MACE-MPA-0 (machine-learned potential) gives Hf<sub>2</sub>MoFe (Fm-3m) a bulk modulus B<sub>0</sub> of 173 GPa.
PBEsol predicts that Ca<sub>2</sub>MgCo<sub>2</sub> (Immm) has a bulk modulus B<sub>0</sub> of 56 GPa.
PBEsol gives Co<sub>4</sub>GaAl<sub>2</sub>Sn (Pmmm) a bulk modulus B<sub>0</sub> of 184 GPa.
PET-OMat-S (machine-learned potential) gives ScKTe<sub>2</sub> (P-3m1) a bulk modulus B<sub>0</sub> of 30 GPa.
PET-OMat-S (machine-learned potential) predicts that ScInSSe (R3m) has a bulk modulus B<sub>0</sub> of 35 GPa.
PBEsol predicts that SrCuBi (P-6m2) has a bulk modulus B<sub>0</sub> of 47 GPa.
SevenNet-l3i5 (machine-learned potential) gives ordered SnS<sub>0.2</sub>Se<sub>0.8</sub> (I4/mmm) a bulk modulus B<sub>0</sub> of 50 GPa.
PBEsol predicts that IrCu<sub>3</sub> (Pmm2) has a bulk modulus B<sub>0</sub> of 213 GPa.
PET-OMat-S (machine-learned potential) predicts that Y<sub>2</sub>FeZnC (P4/mmm) has a bulk modulus B<sub>0</sub> of 102 GPa.
PBEsol predicts that PdAuCuSn<sub>2</sub> (P3m1) has a bulk modulus B<sub>0</sub> of 110 GPa.
PET-OMat-S (machine-learned potential) gives Ta<sub>2</sub>Zr<sub>3</sub>VN<sub>6</sub> (P-6m2) a bulk modulus B<sub>0</sub> of 272 GPa.
PBEsol gives CaTlInBr<sub>4</sub> (Cm) a bulk modulus B<sub>0</sub> of 11 GPa.
SevenNet-0 (machine-learned potential) gives WPt<sub>2</sub>Ni<sub>2</sub> (C2/m) (remark: doubtful: it relaxed to a cell whose proportions differ from the given one's by over 8%) a bulk modulus B<sub>0</sub> of 254 GPa.
PET-OMAD-S (machine-learned potential) gives NaCl-type SnAs (at a pressure of 4 GPa) a bulk modulus B<sub>0</sub> of 87 GPa.
PBEsol predicts that AgInGeTe<sub>4</sub> (I-4) has a bulk modulus B<sub>0</sub> of 26 GPa.
PBEsol gives Be<sub>2</sub>Zn<sub>2</sub>Se<sub>3</sub>Te (R3m) a bulk modulus B<sub>0</sub> of 65 GPa.
PET-OMat-S (machine-learned potential) gives Hg<sub>6</sub>SSe<sub>5</sub> (P3m1) a bulk modulus B<sub>0</sub> of 41 GPa.
PBEsol gives Zr<sub>3</sub>Pd (Pm-3n) a bulk modulus B<sub>0</sub> of 125 GPa.
PBEsol gives InAl<sub>2</sub>GaAs<sub>2</sub>Sb<sub>2</sub> (Pm) a bulk modulus B<sub>0</sub> of 57 GPa.
PBEsol predicts that KNa<sub>2</sub>POS<sub>3</sub> (Cm) has a bulk modulus B<sub>0</sub> of 25 GPa.
MACE-MPA-0+D3(BJ) (machine-learned potential) predicts that Al<sub>2</sub>TaNbO<sub>8</sub> (Immm) has a bulk modulus B<sub>0</sub> of 211 GPa.
HSE06 gives CsKTl<sub>2</sub>Pb<sub>2</sub> (P4mm) a bulk modulus B<sub>0</sub> of 13 GPa.
r2SCAN+D3(BJ) predicts that ZrSn<sub>2</sub>Se<sub>6</sub> (C2/m) has a bulk modulus B<sub>0</sub> of 31 GPa.
SevenNet-l3i5 (machine-learned potential) gives NaIBr2 (R-3m) a bulk modulus B<sub>0</sub> of 12 GPa.
SevenNet-0 (machine-learned potential) gives Ca<sub>4</sub>TeSF<sub>4</sub> (C2/m) a bulk modulus B<sub>0</sub> of 48 GPa.
PET-OMAD-S (machine-learned potential) predicts that ZrSe<sub>2</sub> (P2<sub>1</sub>/m) has a bulk modulus B<sub>0</sub> of 69 GPa.
PBEsol gives Nb<sub>6</sub>PtAl (Pm-3) a bulk modulus B<sub>0</sub> of 196 GPa.
WC gives LiCu<sub>3</sub>TiTe<sub>4</sub> (P-43m) a bulk modulus B<sub>0</sub> of 53 GPa.
PET-OMAD-S+D3(BJ) (machine-learned potential) gives HfZrPt<sub>2</sub>S<sub>6</sub>Se<sub>2</sub> (Cm) a bulk modulus B<sub>0</sub> of 56 GPa.
PBEsol gives AgBO<sub>2</sub> (Cc) a bulk modulus B<sub>0</sub> of 26 GPa.
HSE06 gives VRuCoSi3 (R3m) a bulk modulus B<sub>0</sub> of 196 GPa.
SevenNet-l3i5 (machine-learned potential) gives HfAuAl (P63/mmc) a bulk modulus B<sub>0</sub> of 148 GPa.